DFT results

Compound, Case, Theory, Remark, In 3d core-level shift (CLS) from the mean In binding energy in the pristine film [eV]
amorphous InGaZnO4 of low density (5.24 g/cm³), "In atom (neighbours O at 2.04, 2.04, 2.05 and 2.10 Å; nearest metal Ga at 3.04 Å), defect-free, quenched sample 8", HSE06 ΔSCF on r²SCAN geometries, not checked against measurements; a learned potential made the glass, 0.04